Simulation summary

We ran HSE06 on the (110) surface of AgInO(SO4) (C2/c, monoclinic) (outermost layer O, subsurface AgOS, from the bulk band edges) and found that its CBM depth below vacuum is 4.69 eV.

We ran HSE06 on the (30-1) surface of CdZnTe2 (Cm) (ending in CdTe (out of CdZnTe2) over CdZnTe2, from the bulk band edges) and found that its CBM depth below vacuum is 3.79 eV.

When the (110) surface of PbTeO3 (P41) (ending in half a plane of Pb2Te2 over O, from the bulk band edges) is calculated with r2SCAN, the CBM depth below vacuum is 2.19 eV.

When the (101) surface of Bi2In4S9 (P21/m, monoclinic) (outermost layer Bi, subsurface S, from the bulk band edges) is calculated with r2SCAN+rVV10, the CBM depth below vacuum is 3.38 eV.

When the (001) surface of Rb2Se5 (P212121, orthorhombic) (outermost layer Se, subsurface RbSe, from the bulk band edges) is calculated with r2SCAN+rVV10, the CBM depth below vacuum is 3.64 eV.

When the (310) surface of GeVO4 (I41md, tetragonal) (outermost layer 2 O, subsurface GeV, from the bulk band edges) is calculated with r2SCAN+U, the CBM depth below vacuum is 5.63 eV.

We ran HSE06 on the (010) surface of MgZn2S3 (Imm2) (ending in ZnS over MgS, from the bulk band edges) and found that its CBM depth below vacuum is 3.43 eV.

When the (101) surface of BaCuSF (P4/nmm) (ending in S over CuF, from the bulk band edges) is calculated with HSE06, the CBM depth below vacuum is 1.63 eV.

When the (001) surface of BaTi4O9 (Pmmn) (ending in 2 O over O, from the bulk band edges) is calculated with HSE06, the CBM depth below vacuum is 3.84 eV.

When the (20-1) surface of Rb2GeS3 (C2/m) (ending in Rb over S, from the bulk band edges) is calculated with HSE06, the CBM depth below vacuum is 1.72 eV.

When the (111) surface of sulvanite-type Cu3TaTe4 (outermost layer Ta, subsurface Te, from the bulk band edges) is calculated with r2SCAN+rVV10, the CBM depth below vacuum is 2.94 eV.

When the (001) surface of Ba2Cu(PO4)2 (C2/m, monoclinic) (outermost layer O, subsurface O and Ba, from the bulk band edges) is calculated with r2SCAN, the CBM depth below vacuum is 3.88 eV.